Calculated properties

Q: What does DFT (LDA) give for CoPtNi2Si5 (Imm2, orthorhombic)?
A: The DOS within ~0.2 eV of EF is 0.392 states/eV per atom.

Task: estimate the DFT-r2SCAN result for Ir2Pt3Cu2 (R3m).
Answer: DOS within ~0.2 eV of EF 1.036 states/eV per atom

Task: estimate the DFT-HSE06 result for SiC (silicon carbide) (P-4m2, tetragonal) ((001) in-plane biaxial strain of +0.5%).
Answer: DOS within ~0.2 eV of EF 0.188 states/eV per atom

Task: estimate the rVV10 result for InSbSe4 (C2/m, monoclinic).
Answer: DOS within ~0.2 eV of EF 0.469 states/eV per atom